Calculated properties

compound; case; theory; remark; electric quadrupole interaction constant C_Q(⁶⁷Zn) [MHz]
InGaZnO4 in a low-density amorphous state at 4.75 g/cm³; "Zn atom (bonded to 3 O; to 4 O without the defect; 2.26 Å from the defect) at an O vacancy (charge 0; the missing O was bonded to 1 In and 3 Zn; nearest metals Zn at 1.6 Å, In at 1.6 Å, Zn at 2.3 Å, Zn at 3.0 Å and Zn at 3.1 Å)"; HSE06 on r2SCAN geometries; "such values missed their lab check; a learned potential made the glass; includes a lasting rearrangement of the glass; the sign means little, as η is near 1"; 41.9